Computed values

free-standing α-Ga₂O₃ in the corundum structure (R3̄c, (011̄2) slab, thickness = 3 cation layers), 5.0 x 5.0 x 13.4 Å reference cell for hkl, uncovered surfaces | HSE06 on r2SCAN+rVV10 geometries (remark: not checked against measurements; the k-mesh can miss a band edge) | χ (from bulk CBM, face with higher E_vac) 4.69 eV | electron affinity from the bulk CBM at the surface with the lower vacuum level 3.19 eV
monoclinic hafnium(IV) oxide, In atom occupying a Hf lattice site (In_Hf), overall spin moment 2 μB when the defect charge is +1, 1 μB when it is 0 | HISS (remark: the same atoms are lower as another defect; such values missed their lab check) | photon energy of vertical emission on electron capture at charge +1, if radiative 4.33 eV
amorphous InGaZnO4 (cooled at 3 K/ps), O atom (bonded to 1 In, 1 Ga and 1 Zn; 3.06 Å from the defect) at interstitial H (charge -1; as a hydroxyl; nearest metals Zn at 2.3 Å, Ga at 2.3 Å, In at 2.5 Å, Ga at 2.8 Å and In at 2.8 Å) | DFT-r2SCAN (remark: not checked against measurements; a learned potential made the glass; it may ionize in a larger cell; metals trap two of the electrons, and in HSE06 such forms are almost never as stable as charge +1; without the cell's charged background, about 0.2 eV higher per unit of positive charge; with the core hole its sign may differ) | O 1s binding energy shift without final-state effects, relative to the O average in the defect-free film -0.28 eV | initial-state O 1s core-level binding energy shift relative to the same atom in the defect-free structure -0.04 eV
Al(EtCp)(CH3)2 adsorbed on Al/Ir-terminated IrAl(110) | detailed balance with unit sticking on rev-vdW-DF2 (remark: this method missed its lab check on binding energies) | desorption rate constant at 200 °C, log10(k/s⁻¹) -11.7 | desorption rate constant at 300 °C, log10(k/s⁻¹) -5.9 | desorption rate constant at 400 °C, log10(k/s⁻¹) -1.8
Si₀.₅Ge₀.₅(100)-(2×1) slab with one H adsorbed on each atom of the surface dimers, reaction PH3 → PH2* + H* (opening one of the surface's Si-Ge bonds), 1.22 nm² periodic slab, gas held at 10 Pa | transition-state theory on r2SCAN+rVV10 (remark: this method missed its lab check on sticking probabilities; one random arrangement of the alloy; the product can fall back, so it assumes a further step that takes 1 s) | log10 of the net rate per site in s⁻¹ at 150 °C, for this reaction in the absence of competing ones -15.9 | log10 of the net rate per site in s⁻¹ at 250 °C, for this reaction in the absence of competing ones -12.7 | log10 of the net rate per site in s⁻¹ at 350 °C, for this reaction in the absence of competing ones -10.5 | log10 of the net rate per site in s⁻¹ at 450 °C, for this reaction in the absence of competing ones -9.8
α-cristobalite SiO2(101) with 4.9 single silanols per nm², etch step (*O)3Hf(OH) + HCl(g) → (*O)3HfCl + H2O(g) (HCl replacing OH; Hf in place of the reacting Si atom), 1.63 nm² cell | HSE06-D3(BJ)//r2SCAN+rVV10 with a ωB97M-V cluster correction (remark: r2SCAN+rVV10 missed its lab check on barriers; a higher saddle may lie on the way; the saddle covers only a later part of the step; the saddle covers only part of the step) | reverse barrier height measured from the adsorbed product state 0.09 eV
ZrCl₄ adsorbed at the fluorinated (0001) face of α-Al₂O₃, 15.3 bridging F per square nanometre, coverage 0.73 × 10¹⁴ cm⁻², molecular state | r2SCAN+rVV10 (remark: not checked against measurements) | E_slab+ads − E_slab − E_ads,free -0.36 eV
bare Cu(111) vs. methylated amorphous SiO₂ standing in for SiOCH, σ(Si-CH₃) = 2.8 nm⁻², σ(OH) = 1.4 nm⁻², initial uptake of bis(ethylcyclopentadienyl)ruthenium after the inhibitor butanethiol (100 Pa; a layer with a one-molecule gap in each cell wherever it stays), at 10 Pa precursor | transition-state theory on rev-vdW-DF2//r2SCAN+rVV10 (no better than guessing on published processes) (remark: this method missed its lab check on sticking probabilities; first steps on ideal surfaces, not a film's selectivity; one patch of a glass that a learned potential made; the limits are for a further step that takes 1 s or no time; the slab may have a lower form; this approach missed its lab check on selectivity; uptake on Cu(111) may be too high; uptake on SiOCH may be too high) | lower limit of log10 of the uptake-rate ratio Cu(111)/SiOCH at 150 °C -7.2 | maximum log10 ratio of uptake rates, Cu(111) over SiOCH, at 150 °C (upper bound) -4.3